DFT results

## GdTaO4 [P2/c], -1% biaxial strain in the (001) plane
PBEsol results
longest Gd–neighbour distance in the first coordination sphere: 2.482 Å
strain perpendicular to the (001) plane: 0.745 %